TaW in R-3m, #166 was studied in DFT-r2SCAN, where its D_calc equals 17.39 g cm⁻³, its mean nearest-neighbour (NN) spacing equals 2.833 Å, its unit cell dimension a equals 2.833 Å, its length of lattice vector c equals 15.03 Å and its mean Ta-site bond distance (CN = 12) equals 2.912 Å. Within PBE+D3(BJ), ZrSSe in R3m, #160 is found to have a D_calc of 4.884 g cm⁻³, a mean nearest-neighbour (NN) spacing of 2.613 Å, a unit cell dimension a of 3.595 Å and a mean Zr-site bond distance (CN = 6) of 2.640 Å. Cd3Mg2Se4Te in Cm was studied in DFT-PBE, where its D_calc equals 4.606 g cm⁻³, its mean nearest-neighbour (NN) spacing equals 2.650 Å, its unit cell dimension a equals 14.56 Å, its lattice constant b equals 4.401 Å, its length of lattice vector c equals 10.74 Å and its angle β between the conventional lattice vectors a and c equals 119.6 °. WSiC2 in R3m, #160 was studied in DFT-PBEsol, where its D_calc equals 8.490 g cm⁻³, its mean nearest-neighbour (NN) spacing equals 1.927 Å, its unit cell dimension a equals 3.089 Å, its length of lattice vector c equals 16.76 Å and its mean W-site bond distance (CN = 4) equals 2.049 Å.